## CCCHCHCO(a) → CCHCHCC(a) + O(a) on the Rh(100) facet
harmonic transition-state theory on r2SCAN+rVV10//rev-vdW-DF2 results
remark: the same calculation in rev-vdW-DF2 missed its lab check on barriers
log₁₀ of the forward rate constant kf (s⁻¹) at 200 °C: 0.0
log₁₀ of the forward rate constant kf (s⁻¹) at 300 °C: 2.2
log₁₀ of the forward rate constant kf (s⁻¹) at 400 °C: 3.8
common logarithm of the rate constant of the back reaction in s⁻¹ per site, at 300 °C and unit coverages: 5.0

## reaction Ir(MeCp)(chd)* → Ir(MeCp)* + chd* on Ir(111) precovered with 5.6 NH per nm², 1.61 nm² cell, chd: 1,3-cyclohexadiene
harmonic transition-state theory on optB88-vdW//rev-vdW-DF2 results
remark: the same calculation in rev-vdW-DF2 missed its lab check on clean surfaces' barriers; the layer has a lower arrangement that the search missed; the search may have missed a lower arrangement of the layer; a lower path, on which other bonds change too, may exist; DFT didn't follow the whole path; may be too fast, as any rise to the separated fragments isn't counted
log₁₀ of the forward rate constant kf (s⁻¹) at 200 °C: -4.9
log₁₀ of the forward rate constant kf (s⁻¹) at 300 °C: -1.6
log₁₀ of the forward rate constant kf (s⁻¹) at 400 °C: 0.7
log10 γ (reaction probability per gas-phase collision with the surface, no blocking by the layer, 300 °C): -9.4